DFT results

Sc2InYN4 in Cmmm | DFT-PBEsol (remark: doubtful) | mean lattice thermal conductivity at 300 K: 7.212 W/(m K) | mean lattice thermal conductivity at 300 K with a single isotope of each element: 7.214 W/(m K)
MgCd4Te5 in I-4m2, -1% biaxial strain in the (001) plane | AM05 | theoretical smallest direct gap: 1.032 eV
orthorhombic Sn$_{3}$InRh$_{2}$ in Fmm2 | DFT-PBEsol | lowest optical phonon at the zone centre (negative if imaginary): 83.30 cm⁻¹
orthorhombic AgBaGe$_{3}$ in Fmm2 | vdW-DF-cx | density of states within about 0.4 eV of the Fermi level: 0.297 states/eV per atom
BaMg2N2 in P-3m1, at 3 GPa | MS-B86bl | theoretical smallest direct gap: 1.553 eV
monoclinic In$_{4}$Na$_{2}$ICl$_{5}$ in C2/m | DFT-r2SCAN | energy of formation: -1.23 eV/atom
orthorhombic ZnHgCd$_{2}$SeS$_{3}$ in Pmm2 | DFT-PBEsol | energy of formation: -0.54 eV/atom
Be6S5O in P31m, +1.6% biaxial strain in the (0001) plane | DFT-HSE06 | theoretical band gap: 4.56 eV